Computed values

La6Sc3Pd2Ir10Sb9 (P2), long dopant–dopant distance | r2SCAN | mean density of states in a window of roughly ±0.4 eV centred on EF: 0.596 states/eV per atom
Ru3NiAl4 (Pmmm) | PBEsol | mean density of states in a window of roughly ±0.4 eV centred on EF: 0.555 states/eV per atom
ordered PtSe0.25S0.75 (Pm-3m) | HSE06 | mean density of states in a window of roughly ±0.4 eV centred on EF: 0.360 states/eV per atom
Heusler ZrAu2In (Fm-3m), neutral Au-on-Zr antisite, 32-atom cell | r²SCAN+SOC | mean density of states in a window of roughly ±0.4 eV centred on EF: 0.358 states/eV per atom
NbCo2Cu (Fm-3m), Ag at the Cu position (Ag_Cu), 1 in every 8 substituted | LAK | mean density of states in a window of roughly ±0.4 eV centred on EF: 0.452 states/eV per atom
MnAg3Se4 (I-42m) | r²SCAN+rVV10 | mean density of states in a window of roughly ±0.4 eV centred on EF: 0.589 states/eV per atom | spin polarization near the Fermi level: 41.52 % | highest spin magnetic moment among all atomic sites: 3.447 Bohr magnetons
Nb4W2RuCu (R-3m), Ta at the W position (Ta_W), 1 in every 8 substituted | r2SCAN | mean density of states in a window of roughly ±0.4 eV centred on EF: 0.555 states/eV per atom
NbIr (P4/mmm), W substituting for Nb, 4.17% W | vdW-DF-cx | mean density of states in a window of roughly ±0.4 eV centred on EF: 0.809 states/eV per atom
MgCu6Al (P-6m2), neutral C interstitial (C_i), supercell of 24 atoms | WC | mean density of states in a window of roughly ±0.4 eV centred on EF: 0.278 states/eV per atom
Ta8Au (C2/m) | r2SCAN | mean density of states in a window of roughly ±0.4 eV centred on EF: 0.786 states/eV per atom
Sn3GeS4Se2Te2 (Cm) | rev-vdW-DF2 | mean density of states in a window of roughly ±0.4 eV centred on EF: 0.171 states/eV per atom
MgLa2Zn4Si3 (C222), Li at the Zn position (Li_Zn) (site 1 of 3), 1 in every 12 substituted | HSE06 | mean density of states in a window of roughly ±0.4 eV centred on EF: 0.204 states/eV per atom
Hf2CrMn3 (R-3m) | r2SCAN (remark: doubtful) | mean density of states in a window of roughly ±0.4 eV centred on EF: 0.609 states/eV per atom | spin polarization near the Fermi level: 9.35 % | highest spin magnetic moment among all atomic sites: 2.134 Bohr magnetons
ZrAg2In (Fm-3m) | LDA | mean density of states in a window of roughly ±0.4 eV centred on EF: 0.402 states/eV per atom
Y2Ir2O7 (Fd-3m), Sb substituting for Ir, 1 in 8 | r²SCAN+SOC | mean density of states in a window of roughly ±0.4 eV centred on EF: 0.336 states/eV per atom
ordered La4Si0.5Ge0.5P2Se (P-1) | PBEsol | mean density of states in a window of roughly ±0.4 eV centred on EF: 0.358 states/eV per atom | La4GeP2Se–La4SiP2Se mixing energy (P-1 endmembers as reference): -0.767 meV atom⁻¹
HfZrMoN3 (P63mc), neutral antisite Mo on the Zr sublattice (Mo_Zr), supercell of 48 atoms | r2SCAN | mean density of states in a window of roughly ±0.4 eV centred on EF: 0.475 states/eV per atom
Ta4Nb2TiC7 (Cm) | LDA | mean density of states in a window of roughly ±0.4 eV centred on EF: 0.352 states/eV per atom
Zr2MoN3 (C2/m), neutral vacant Mo site (Va_Mo), supercell of 36 atoms | PBEsol | mean density of states in a window of roughly ±0.4 eV centred on EF: 0.319 states/eV per atom
Mg4Ag5Bi (P4/mmm) | PBEsol (remark: doubtful) | mean density of states in a window of roughly ±0.4 eV centred on EF: 0.273 states/eV per atom
NiCu5Al4 (P3m1), Si substituting for Al (site 1 of 4), 25% Si | r2SCAN | mean density of states in a window of roughly ±0.4 eV centred on EF: 0.402 states/eV per atom | spin polarization near the Fermi level: -23.22 %
TiTa2WN4 (P3m1), Sb at the Ta position (Sb_Ta) (site 2 of 2), 12.5% Sb doping | r2SCAN | mean density of states in a window of roughly ±0.4 eV centred on EF: 0.208 states/eV per atom
Sr2MgGa2As4 (C2/m) | OFR2 | mean density of states in a window of roughly ±0.4 eV centred on EF: 0.142 states/eV per atom
Sr2Cu3Ga4Ge (P-4m2) | SCAN+rVV10 | mean density of states in a window of roughly ±0.4 eV centred on EF: 0.375 states/eV per atom